DFT results

[transition-state theory on r2SCAN+rVV10 (no better than guessing on published processes)] clean tungsten (110) versus OH-terminated amorphous SiO2 (4.1 OH/nm²), initial uptake of isopropoxodimethylaluminium after the inhibitor acetic acid (100 Pa; a full layer wherever it stays), precursor partial pressure 10 Pa (remark: this method missed its lab check on sticking probabilities; first steps on ideal surfaces, not a film's selectivity; one patch of a glass that a learned potential made; the limits are for a further step that takes 1 s or no time; the reference surface relaxed to a lower form; the slab has a lower form; this approach missed its lab check on selectivity; uptake on SiO2 may be too low; uptake on W(110) is rough): lower limit of log10 of the uptake rate on W(110) over that on SiO2 (150 °C) = -22.7, lower limit of log10 of the uptake rate on W(110) over that on SiO2 (250 °C) = -19.0, upper limit of log10 of the uptake rate on W(110) over that on SiO2 (150 °C) = 2.1, upper limit of log10 of the uptake rate on W(110) over that on SiO2 (250 °C) = -7.8